Si:HfO2, monoclinic P21/c, with Si on 3.12% of cation sites and uncompensated V_O on 1.56% of O sites, zero pressure, one Hf31SiO63 SQS by r2SCAN+rVV10 (remark: not checked against measurements) → short lattice constant of the pseudocubic cell 5.110 Å, middle pseudocubic lattice parameter 5.157 Å, long-axis lattice parameter of the pseudocubic cell 5.289 Å
tetragonal (P42/nmc) Hf0.5Zr0.5O2 with Ho on 6.25% of the cation sites and compensating vacancies on 1.56% of the O sites, stress-free, one quasi-random Hf15Zr15Ho2O63 cell by DFT-LDA (remark: not checked against measurements) → short lattice constant of the pseudocubic cell 5.032 Å, middle pseudocubic lattice parameter 5.043 Å, long-axis lattice parameter of the pseudocubic cell 5.088 Å
tetragonal (P42/nmc) ZrO2 doped with 6.25 at.% Si (cation basis), in-plane lattice fixed to the polar phase's (111) plane at -2% biaxial strain, most stable orientation of this phase, one Zr30Si2O64 special quasirandom structure by r2SCAN meta-GGA (remark: not checked against measurements) → short lattice constant of the pseudocubic cell 5.062 Å, middle pseudocubic lattice parameter 5.064 Å, long-axis lattice parameter of the pseudocubic cell 5.266 Å
monoclinic (P21/c) Hf0.5Zr0.5O2 with Gd on 6.25% of the cation sites, Ce on 3.12% of the cation sites and compensating vacancies on 1.56% of the O sites, stress-free, one quasi-random Zr15Hf14Gd2CeO63 cell by HSE06 hybrid DFT (remark: not checked against measurements) → short lattice constant of the pseudocubic cell 5.189 Å, middle pseudocubic lattice parameter 5.206 Å, long-axis lattice parameter of the pseudocubic cell 5.355 Å
antipolar Pbca HfO2 co-doped with 6.25% Al and 6.25% Sc on the cation sublattice and charge-compensated by 3.12% vacancies on the O sublattice, zero pressure, one Hf28Al2Sc2O62 SQS by r2SCAN meta-GGA (remark: not checked against measurements) → short lattice constant of the pseudocubic cell 5.003 Å, middle pseudocubic lattice parameter 5.045 Å, long-axis lattice parameter of the pseudocubic cell 5.195 Å
Lu-Ta co-doped Pbcn HfO2 (12.5 cat.% Lu, 12.5 cat.% Ta), zero pressure, one Hf24Lu4Ta4O64 SQS by DFT-LDA (remark: not checked against measurements) → short lattice constant of the pseudocubic cell 4.886 Å, middle pseudocubic lattice parameter 5.155 Å, long-axis lattice parameter of the pseudocubic cell 5.649 Å
tetragonal P42/nmc ZrO2 with Tm substituting 18.8% of the cation sites and charge-compensating vacancies on 4.69% of the O sites, zero pressure, one Zr26Tm6O61 SQS by r2SCAN meta-GGA (remark: not checked against measurements; the tetragonal cell is distorted, and is tetragonal only on average; nearer to cubic than to tetragonal) → short lattice constant of the pseudocubic cell 5.148 Å, middle pseudocubic lattice parameter 5.150 Å, long-axis lattice parameter of the pseudocubic cell 5.156 Å
tetragonal (P42/nmc) HfO2 with Zr on 25% of the cation sites, with the dopants filling adjacent cation planes in turn, normal to the polar phase's c axis, stress-free, Hf24Zr8O64 cell by r2SCAN+rVV10 → short lattice constant of the pseudocubic cell 5.055 Å, middle pseudocubic lattice parameter 5.055 Å, long-axis lattice parameter of the pseudocubic cell 5.184 Å
tetragonal P42/nmc Hf0.5Zr0.5O2 with Sr substituting 3.12% of the cation sites and charge-compensating vacancies on 1.56% of the O sites, in-plane lattice fixed to the polar phase's (001) plane at -3% biaxial strain, most stable orientation of this phase, one Zr16Hf15SrO63 special quasirandom structure by r2SCAN meta-GGA (remark: not checked against measurements; the tetragonal cell is distorted, and is tetragonal only on average; the atoms moved further after the cell was relaxed, which leaves some stress) → short lattice constant of the pseudocubic cell 4.905 Å, middle pseudocubic lattice parameter 5.119 Å, long-axis lattice parameter of the pseudocubic cell 5.269 Å
tetragonal (P42/nmc) HfO2 with Ni on 6.25% of the cation sites and compensating vacancies on 3.12% of the O sites, stress-free, one quasi-random Hf30Ni2O62 cell by r2SCAN+rVV10 (remark: not checked against measurements; the tetragonal cell is distorted, and is tetragonal only on average) → short lattice constant of the pseudocubic cell 5.050 Å, middle pseudocubic lattice parameter 5.058 Å, long-axis lattice parameter of the pseudocubic cell 5.132 Å
tetragonal P42/nmc HfO2 with Ca substituting 3.12% of the cation sites and charge-compensating vacancies on 1.56% of the O sites, in-plane lattice fixed to the polar phase's (111) plane at -3% biaxial strain, most stable orientation of this phase, one Hf31CaO63 special quasirandom structure by DFT-LDA (remark: not checked against measurements; the tetragonal cell is distorted, and is tetragonal only on average) → short lattice constant of the pseudocubic cell 5.066 Å, middle pseudocubic lattice parameter 5.069 Å, long-axis lattice parameter of the pseudocubic cell 5.187 Å
tetragonal (P42/nmc) HfO2 doped with 6.25 at.% Ti (cation basis), in-plane lattice fixed to the polar phase's (001) plane at -1% biaxial strain, most stable orientation of this phase, one Hf30Ti2O64 special quasirandom structure by r2SCAN+rVV10 (remark: not checked against measurements; the tetragonal cell is distorted, and is tetragonal only on average) → short lattice constant of the pseudocubic cell 4.949 Å, middle pseudocubic lattice parameter 5.112 Å, long-axis lattice parameter of the pseudocubic cell 5.170 Å